Simulation summary

amorphous In₂O₃, O atom (bonded to 3 In at 2.05 to 2.12 Å), defect-free, quenched sample 6 by LAK on r²SCAN geometries (remark: such values missed their lab check; a learned potential made the glass) -> ¹⁷O QCC (C_Q) 3.63 MHz
one hydrogen atom introduced into the amorphous Cu₆₀Zr₄₀ structure, mean over cells, most stable site half filled in equilibrium with ideal H2 gas by PBEsol on rescaled r²SCAN geometries (remark: the same calculation in r2SCAN missed its lab check on diffusion barriers; a learned potential made the glass) -> log10 gas pressure (bar, 25 °C) -25.1, log10 gas pressure (bar, 100 °C) -18.7, log10 gas pressure (bar, 400 °C) -7.2
surface reaction SiH₂I₂_ad → SiH₂I_ad + I_ad on Si-terminated NbSi₂(101̄2) in the presence of 16.9 coadsorbed Nb per nm², 1.53 nm² cell by optB88-vdW//rev-vdW-DF2 (remark: the same calculation in rev-vdW-DF2 missed its lab check on clean surfaces' barriers; the layer has a lower arrangement that the search missed; the surface itself rearranges; the layer rearranges into a lower form than its reference; the layer is metastable; no saddle, as the path falls straight to the products; a reactant or product has no intact minimum; further bonds break past the saddle) -> barrier along the proposed path, relative to the gas-phase reactant -1.32 eV
a-TiSi₂O₆, one CH4 molecule by rev-vdW-DF2 on r²SCAN+rVV10 geometries (remark: not checked against measurements; a learned potential made the glass; in some cells a lower path may be missing, or counted from a lower form of the glass) -> median migration energy E_m of 5 model cells (deepest site to the peak of the lowest-barrier path across the glass) 2.07 eV
SiH₂I₂(ads) → SiHI₂(ads) + H(ads) on Si-terminated RhSi(011), MnP structure with axes b < a < c, at an Cl precoverage of 8.8 nm⁻², 1.58 nm² cell by harmonic transition-state theory on r²SCAN+rVV10//rev-vdW-DF2 (remark: the same calculation in rev-vdW-DF2 missed its lab check on clean surfaces' barriers; no saddle, and the path may rise further) -> base-10 logarithm of the forward reaction rate constant in s⁻¹ at 200 °C 7.2, base-10 logarithm of the forward reaction rate constant in s⁻¹ at 300 °C 8.2, base-10 logarithm of the forward reaction rate constant in s⁻¹ at 400 °C 9.0, log10 of the reverse rate coefficient in s⁻¹ per surface site at 300 °C, for unit coverages of the reacting species -0.9
hexagonal La2O3 in P-3m1, Ni on La's site, net spin 5 μB at charge +2 and 4 μB at charge +1 by DD-r²SCAN (remark: the same atoms are lower as another defect; the spin is unsure; such values missed their lab check) -> vertical photoluminescence energy for electron capture at charge +2 3.56 eV, vertical excitation energy from the defect level to the CBM, initial charge state +1 5.95 eV
Cl/Ge(100)-(2×1) (two Cl per dimer, one on each atom), recoil ejection of Ge from the surface, kick along the outward normal to the Ge atom, which has 4 Ge-Ge bonds to the surface and lies 3.28 Å below the highest atom, 1.28 nm² cell at 0 K by r²SCAN (remark: this method missed its lab check on differences between elements' cohesive energies) -> E_removal (neutral Ge to infinite separation, unrelaxed) 7.23 eV
metallic rhodium (Rh) in Fm3̄m, mode I cleavage on (311) by r²SCAN (remark: this method missed its lab check; r2SCAN probably overstates the clean faces' magnetism; leaves out plastic flow and lattice trapping) -> Griffith K_Ic for the least tough crack-front direction 1.53 MPa m^0.5, Griffith fracture toughness K_Ic (max. over crack front orientations) 1.55 MPa m^0.5
wurtzite gallium mononitride, complex formed by cadmium at the gallium position and scandium at the gallium position, charge -1, atom: Cd with 4 N at 2.18 Å, part of the defect by PBEsol ΔSCF on r²SCAN geometries (remark: such values missed their lab check, which had only other elements) -> Cd 3d core-level binding energy shift relative to substitutional Cd on the Ga site in charge state -1 0.06 eV
Co/Si-terminated CoSi₂(110) with one Co atom 3.8 Å below the surface replaced by S by RPBE on rescaled rev-vdW-DF2 geometries (remark: the same calculation in rev-vdW-DF2 missed its lab check on pure metals) -> substitution energy with S referenced to gas-phase H₂S minus H₂ and Co to ferromagnetic bulk Co 2.44 eV
HfO2 in Pca21, F on O's site next to Mg on Hf's site, charge 0, spin 1/2, on the O site with 3 Hf at a mean 2.10 Å, about C1 symmetry, nucleus: O with 2 Hf at 2.00 to 2.09 Å and 1 Mg at 2.16 Å, 2.62 Å from the atom with the most spin by PBEsol on HSE06 geometries (remark: this charge is never the stable one; the electron may be partly the host's own) -> a_iso(¹⁷O) -8.83 MHz, ¹⁷O anisotropic hfi parameter (A∥ − a)/2 -18.0 MHz, ¹⁷O quadrupole coupling constant -1.27 MHz, spin density integrated over the atom's Voronoi cell 0.116 electrons
BiSbTe₃ in P2/m, manganese at the bismuth position, an ordered alloy by r²SCAN+rVV10 -> net atomic charge of Mn from Bader analysis, defect charge state -1 0.99 e
a 4-atom Nb cluster on Ru(0001), with a full layer of H in fcc hollows, lowest form found, unreacted with the surface by PBEsol (remark: the same calculation in r2SCAN+rVV10 missed its lab check; a larger cell may hold a lower, longer shape; rests on an intact structure that is metastable against reacting with the surface) -> binding energy per atom relative to isolated adatoms (positive = bound) 0.07 eV, energy cost of splitting off one atom as an isolated adatom 0.26 eV, formation energy per atom relative to the bulk metal 1.54 eV, energy required to break up into separate 2- and 2-atom clusters on the surface 1.09 eV
oxidative addition reaction Pt(CH₃)₂(CO)₂ + SiH₂Cl₂ → Pt(SiH₂Cl)(CH₃)₂Cl(CO)₂ in the gas phase by PBE0-D3(BJ)//ωB97X-D3(BJ) (remark: the same calculation in ωB97M-V missed its lab check on activation energies; part of the path wasn't followed, so the barrier may be higher) -> activation enthalpy ΔH‡ at 298 K for the singlet pathway from isolated reactants 148.9 kJ/mol
gas-phase protolysis Rh(EtCp)(cod) + CH3OH → Rh(CH3O)(cod) + EtCpH, EtCpH: 1-ethylcyclopentadiene, cod: 1,5-cyclooctadiene by ωB97M-V//ωB97X-D3(BJ) (remark: this method missed its lab check on activation energies; the saddle lies below the separated products) -> activation enthalpy ΔH‡ at 298 K for the singlet pathway from isolated reactants 109.1 kJ/mol
a-Al₂SiO₅, reaction Al-O + NH3 → Al-NH2 + H-O of one molecule with one Al-O bond, at one 1.8 Å bond picked as typical, with the attacked Al bonded to 4 O, and the leaving O to 3 Al at angles of 123° and 127° to the bond by rev-vdW-DF2 on r²SCAN+rVV10 geometries (remark: barely checked against measurements; a learned potential made the glass; other bonds change too; probably about 0.2 eV too low, to judge by coupled cluster on molecules; the search is unsure in glasses with a metal; includes the molecule's move from another atom, where it may react more easily; the attacked bond doesn't fully break) -> barrier to reaction from the molecule's energetically most favourable state beside the bond 0.81 eV
amorphous InGaZnO₄ with 6.9 OH/nm², band of the Ga-O stretch of O bonded to Ga and Mo (mixed with the Mo-O stretch of O bonded to Ga and Mo; one mode per cell) at the reacting site before the step O-MoO2Cl* + H2O → O-MoO2(OH)* + HCl (earlier: MoO2Cl2 binds at O-H and loses Cl as HCl), 1.2 nm² cell by r²SCAN+rVV10 (remark: one small patch, and a learned potential made the glass) -> average interatomic distance in the bonds that stretch 1.831 Å, Cartesian IFC between the bonded atoms in the bond direction 12.2 eV/Å²
zircon (ZrSiO₄), iridium at the silicon position by r²SCAN (remark: the spin is unsure) -> number of unpaired electrons (q = +3) 2, number of unpaired electrons (q = +2) 1, number of unpaired electrons (q = +1) 0.0, number of unpaired electrons (q = 0) 1, number of unpaired electrons (q = -2) 1, number of unpaired electrons (q = -4) 1
amorphous indium zinc oxide with an atomic In:Zn ratio of 5:1, O atom (neighbours In at 2.10 Å (which has 5 O), In at 2.11 Å (6 O), In at 2.14 Å (5 O), In at 2.34 Å (6 O); 2.11 Å from the defect) at an O vacancy (charge +2; the missing O was bonded to 4 In; nearest metals In at 2.1 Å, In at 2.4 Å, In at 2.6 Å, In at 3.1 Å and In at 3.1 Å), 1 eV broadening, energy scale calibrated to ZnO's measured peak by LAK with a full core hole on r²SCAN geometries (remark: not checked against measurements; a learned potential made the glass) -> X-ray absorption cross-section σ at O K-edge peak 1 of 3 1.18 Mb, oxygen K-edge photoabsorption cross section at peak 2 of 3 0.62 Mb, O K-edge XANES peak cross-section (peak 3 of 3) 0.51 Mb
amorphous indium gallium oxide with an atomic In:Ga ratio of 2:1, O atom (bonded to 2 In and 2 Ga; 2.69 Å from the defect) at an O vacancy holding one H (charge +1; as H on metal; the missing O was bonded to 1 In and 2 Ga; nearest metals In at 1.6 Å, Ga at 1.9 Å, Ga at 3.2 Å, In at 3.2 Å and Ga at 3.3 Å) by LAK on r²SCAN geometries (remark: such values missed their lab check; a learned potential made the glass; includes a lasting rearrangement of the glass) -> ¹⁷O QCC (C_Q) 1.31 MHz
TiO₂ (anatase, 16 f.u.) with Ti partially replaced by 1 B and 1 Ta, lowest arrangement found, stress-free, space group P1, the ideal anatase cell's axes a ≤ b by PBEsol (remark: not checked against measurements; the cell is polar, so this may be a frozen ferroelectric's response; includes local shifts around the defects) -> P_ion (formal charges) 11.0 μC/cm2
gas-phase ligand exchange Ti(CH3)2Cp2 + AlH3 → TiH(CH3)2Cp + AlH2Cp by ωB97X-D3(BJ) -> S(TS) − ΣS(isolated starting reactants) at 298 K and 1 bar for step 2 of 2 on the singlet path -153.3 J/(mol K), zero-point energy contribution to the transition-state enthalpy relative to the separated reactants (singlet pathway, step 2 of 2) 7.2 kJ/mol
amorphous SiO2 on amorphous InGaZnO4 (model 2), added F atom (bonded to 2 In at 2.10 to 2.24 Å with an angle of 111°; 0.9 Å into the amorphous InGaZnO4 from the interface) at an O vacancy with added 2 F (charge 0; at the interface) in a stack by r²SCAN ΔSCF on HSE06 geometries (remark: atoms' shifts narrowly missed their lab check; one small model of the interface) -> F 1s core-level binding energy referenced to the a-InGaZnO₄ VBM (calibrated against one experimental line) 682.74 eV
Al(N(CH₃)₂)2* + RuF₅* → Al(N(CH₃)₂)2F* + RuF₄* on the Al/Ru-terminated RuAl(110) surface by optB88-vdW//rev-vdW-DF2 (remark: this method puts whole depositions too far uphill) -> reaction energy relative to isolated adsorbed species, without coadsorbate interactions -2.19 eV
an intermediate of the gas-phase ligand exchange Co(acac)2 + SiCl4 → Co(acac)Cl + SiCl3OC(CH3)(CHC(CH3)(O)), quartet, with both the old and the new bonds; acac: acetylacetonate by ωB97X-D3(BJ) -> interatomic distance R(Co-O) for the bond cleaved during the reaction 2.05 Å, MBO of the Co–O bond that breaks in the reaction 0.48, interatomic distance R(Si-Cl) for the bond cleaved during the reaction 2.46 Å, MBO of the Si–Cl bond that breaks in the reaction 0.56, r(Co–Cl) for the bond made in the reaction 2.30 Å, Co-Cl Mayer bond order (bond formed by the reaction) 0.60
planar-constrained hexagonal h-AlN with 8.33% of the cations replaced by Li and 16.7% by Si, stress-free, one quasi-random Al36Si8Li4N48 cell by HSE06 on r²SCAN+rVV10 geometries (remark: this method missed its lab check) -> calculated band gap (counting any defect levels) 3.8 eV
ZrSSe (Se-Zr-S upward) stacked on GaSe in the AbbA CbA configuration, sites lettered from the bottom, anions in capitals, strained to a common lattice by LDA (remark: not checked against measurements) -> stacking energy relative to AbbA BaC -26.39 meV per unit cell, perpendicular distance between facing atomic planes of neighbouring layers 2.888 Å, Δφ (electrostatic potential in vacuum, above minus below) -85.4 mV, interlayer shear phonon frequency with the layers treated as rigid 20.0 cm-1, rigid-layer breathing mode frequency 33.0 cm-1
the gas-phase dissociative ionization e⁻ + SbCl3(OMe2) → SbCl2(OMe2)⁺ + Cl + 2 e⁻ by B2GP-PLYP-D3(BJ)//ωB97X-D3(BJ) (remark: not checked against measurements) -> thermodynamic threshold (T = 0 K) 10.00 eV
α-cristobalite SiO₂(101) with 4.9 Q³ silanols/nm², Si atom (in CH5O3Si; bonded to H, O and C, and to O of the surface) of the adsorbed product of the step O-SiH2Me* + O3 → O-SiHMe(OOOH)* (earlier: SiH3Me binds at O-H and loses H as H2), coverage 0.61 per nm² by HSE06 ΔSCF on r²SCAN+rVV10 geometries (remark: not checked against measurements; the product may have lower forms) -> core-level Si 2p3/2 binding-energy shift (relative to Si bonded to 3 H and C in gaseous SiH3Me) 0.86 eV
amorphous indium zinc oxide with an atomic In:Zn ratio of 2:1, O atom (bonded to 2 In and 1 Zn; 3.14 Å from the defect) at an O vacancy (charge +2; the missing O was bonded to 3 In; nearest metals In at 2.4 Å, In at 2.5 Å, Zn at 2.8 Å, In at 3.2 Å and In at 3.4 Å) by r²SCAN (remark: such values missed their lab check; a learned potential made the glass) -> ¹⁷O QCC (C_Q) 3.87 MHz, asymmetry parameter η of the electric field gradient tensor 0.79
a regular Ge-Ge bond with added NH near the interface of GeO2 on Ge(001), 1.1 Å into the Ge from interface 1 by r²SCAN (remark: one site in one model; this method missed its lab check) -> N-H bond length, charge state 0 1.023 Å, harmonic N–H stretching wavenumber in charge state 0 3396 cm-1, fundamental N-H stretch frequency (anharmonic), charge state 0 3243 cm-1, harmonic N-D stretching-mode wavenumber in the 0 charge state 2482 cm-1, ν_anh(N-D), charge 0 2399 cm-1
CO adsorbed on a clean amorphous Al₂O₃ surface, coverage 0.90 per nm², intact by HSE06-D3//r²SCAN+rVV10 (remark: not checked against measurements; one small patch, and a learned potential made the glass) -> E_ads (negative for stable adsorption) -0.60 eV